DFT results

Formula, Symmetry, Method, Result
BaPd2As2, P4/mmm, r2SCAN, phonon-limited resistivity at room temperature along the most conductive direction (r2SCAN) 22.49 micro-ohm cm
RbPt4Ge3, P4/mmm, r2SCAN, "phonon-limited resistivity at room temperature along the most conductive direction (r2SCAN) 23.81 micro-ohm cm; maximum-to-minimum directional resistivity ratio from the r²SCAN functional 2.45; phonon-limited resistivity at 77 K from the Ziman formula (r2SCAN) 6.04 micro-ohm cm; temperature coefficient of resistivity (TCR) due to electron-phonon scattering at room temperature, calculated with r2SCAN 0.35 % per K; electron mean free time in the Drude model at room temperature 11.6 fs; r2SCAN plasma frequency 3.77 eV"
LiPdZn2, Fm-3m, r2SCAN, "phonon-limited resistivity at room temperature along the most conductive direction (r2SCAN) 6.48 micro-ohm cm; maximum-to-minimum directional resistivity ratio from the r²SCAN functional 1; phonon-limited resistivity at 77 K from the Ziman formula (r2SCAN) 1.22 micro-ohm cm; temperature coefficient of resistivity (TCR) due to electron-phonon scattering at room temperature, calculated with r2SCAN 0.36 % per K; electron mean free time in the Drude model at room temperature 10.3 fs; r2SCAN plasma frequency 8.56 eV"
ThCd3, P63/mmc, r2SCAN, phonon-limited resistivity at room temperature along the most conductive direction (r2SCAN) 39.78 micro-ohm cm
Sc2NS, R-3m, r2SCAN, "phonon-limited resistivity at room temperature along the most conductive direction (r2SCAN) 21.93 micro-ohm cm; maximum-to-minimum directional resistivity ratio from the r²SCAN functional 1.8; phonon-limited resistivity at 77 K from the Ziman formula (r2SCAN) 1.46 micro-ohm cm; temperature coefficient of resistivity (TCR) due to electron-phonon scattering at room temperature, calculated with r2SCAN 0.443 % per K; Drude relaxation time at room temperature (r2SCAN) 10.1 fs; r2SCAN plasma frequency 4.33 eV"
LiScSn2, P4/mmm, r2SCAN, "phonon-limited resistivity at room temperature along the most conductive direction (r2SCAN) 20.49 micro-ohm cm; maximum-to-minimum directional resistivity ratio from the r²SCAN functional 1.4; phonon-limited resistivity at 77 K from the Ziman formula (r2SCAN) 4.07 micro-ohm cm; temperature coefficient of resistivity (TCR) due to electron-phonon scattering at room temperature, calculated with r2SCAN 0.354 % per K; Drude relaxation time at room temperature (r2SCAN) 8.8 fs; r2SCAN plasma frequency 4.95 eV"
La2Ni2Zn, Immm, r2SCAN, phonon-limited resistivity at room temperature along the most conductive direction (r2SCAN) 56.91 micro-ohm cm
LuMgIn, P-62m, r2SCAN, "phonon-limited resistivity at room temperature along the most conductive direction (r2SCAN) 15.70 micro-ohm cm; maximum-to-minimum directional resistivity ratio from the r²SCAN functional 1.91; phonon-limited resistivity at 77 K from the Ziman formula (r2SCAN) 4.55 micro-ohm cm; temperature coefficient of resistivity (TCR) due to electron-phonon scattering at room temperature, calculated with r2SCAN 0.349 % per K; Drude relaxation time at room temperature (r2SCAN) 40.8 fs; r2SCAN plasma frequency 2.28 eV"
Mg2Be2As3, R-3m, r2SCAN, phonon-limited resistivity at room temperature along the most conductive direction (r2SCAN) 42.90 micro-ohm cm; maximum-to-minimum directional resistivity ratio from the r²SCAN functional 27.27; phonon-limited resistivity at 77 K from the Ziman formula (r2SCAN) 13.51 micro-ohm cm; temperature coefficient of resistivity (TCR) due to electron-phonon scattering at room temperature 0.35 % per K; Drude relaxation time at room temperature (r2SCAN) 6.1 fs; r2SCAN plasma frequency 3.56 eV
TiBeSi, P-6m2, r2SCAN, "phonon-limited resistivity at room temperature along the most conductive direction (r2SCAN) 11.50 micro-ohm cm; maximum-to-minimum directional resistivity ratio from the r²SCAN functional 1.28; phonon-limited resistivity at 77 K from the Ziman formula (r2SCAN) 0.95 micro-ohm cm; temperature coefficient of resistivity (TCR) due to electron-phonon scattering at room temperature, calculated with r2SCAN 0.437 % per K; Drude relaxation time at room temperature (r2SCAN) 36.1 fs; r2SCAN plasma frequency 3.17 eV"
Ta2ReTc, Fm-3m, r2SCAN, "phonon-limited resistivity at room temperature along the most conductive direction (r2SCAN) 4.30 micro-ohm cm; maximum-to-minimum directional resistivity ratio from the r²SCAN functional 1; phonon-limited resistivity at 77 K from the Ziman formula (r2SCAN) 0.55 micro-ohm cm; temperature coefficient of resistivity (TCR) due to electron-phonon scattering at room temperature, calculated with r2SCAN 0.373 % per K; Drude relaxation time at room temperature (r2SCAN) 45.1 fs; r2SCAN plasma frequency 5.02 eV"
Ca3Ir4Al4, I-43m, r2SCAN, "phonon-limited resistivity at room temperature along the most conductive direction (r2SCAN) 56.38 micro-ohm cm; maximum-to-minimum directional resistivity ratio from the r²SCAN functional 1; phonon-limited resistivity at 77 K from the Ziman formula (r2SCAN) 9.05 micro-ohm cm; temperature coefficient of resistivity (TCR) due to electron-phonon scattering at room temperature, calculated with r2SCAN 0.37 % per K; electron mean free time in the Drude model at room temperature 18.9 fs; r2SCAN plasma frequency 2.14 eV"